Computed values

- monoclinic ZrO2 [P21/c], Nb on Zr's site next to interstitial O, charge 0, spin 1/2, about C1 symmetry, nucleus: Nb with 7 O at 1.92 to 2.39 Å, part of the defect, 3.72 Å from the atom with the most spin: r²SCAN on HSE06 geometries (remark: not checked against measurements; this charge is never the stable one) ⁹³Nb quadrupolar coupling constant (CQ) -80.5 MHz
- baddeleyite-type hafnium(IV) oxide, carbon–niobium defect pair (CO–NbHf), charge +2, spin 1/2, on the O site with 3 Hf at a mean 2.08 Å, about C1 symmetry, nucleus: Nb with 6 O at 1.99 to 2.19 Å and 1 C at 2.02 Å, part of the defect, 2.02 Å from the atom with the most spin: r²SCAN on HSE06 geometries (remark: not checked against measurements) ⁹³Nb quadrupolar coupling constant (CQ) 119 MHz